Simulation summary

Crystal, Symmetry, Case, Method, Lowest optical phonon at the zone centre (negative if imaginary) [cm⁻¹]
NiPt5Fe2, No. 139, -3.6% isotropic strain within the (001) plane, EAM (force field), 43.57